Crystal	System	Theory	Remark	C 1s core-electron binding energy (CEBE) from the adsorbate-free substrate's vacuum level on a scale anchored to one measured line [eV]
SiO2 (amorphous, 4.1 surface OH per nm²)	C atom (in a molecule with no bond to the surface; bonded to 3 H and O) of intact adsorbed MeOH, coverage 0.69 per nm²	r2SCAN ΔSCF on r2SCAN+rVV10 geometries	its lab check passed, but had no case like this; one small patch, and a learned potential made the glass; the surface is metastable, as it has a lower form	292.20